DFT results

rigid-ion Morse (force field) run on alpha-quartz SiO2 (remark: doubtful) finished: structural energy difference relative to the Pna21 form = -68.86 meV per atom
MACE-MPA-0 (machine-learned potential) run on chalcopyrite MgSiN2 finished: structural energy difference relative to the Pna21 form = 33.34 meV per atom
DFT (PBE) run on α-LiGaO2 finished: structural energy difference relative to the Pna21 form = 68.24 meV per atom
revTPSS run on rhombohedral MgSiP2 (R-3m, No. 166) (remark: doubtful: it includes the strain energy of another functional's geometry) finished: structural energy difference relative to the Pna21 form = 170.5 meV per atom
DFT-LDA run on rhombohedral ZnCl2 (R-3m, No. 166) finished: structural energy difference relative to the Pna21 form = 10.62 meV per atom
vdW-DF-cx run on trigonal ZnGeN2 (P3m1, No. 156) finished: structural energy difference relative to the Pna21 form = 189.0 meV per atom